Formula, Symmetry, Method, Mixing enthalpy with respect to P-43m Zr3SiO8 and P-43m Hf3SiO8 [meV/atom]
Hf5 O16 Si2 Zr1, I-4m2, r2SCAN, 0.456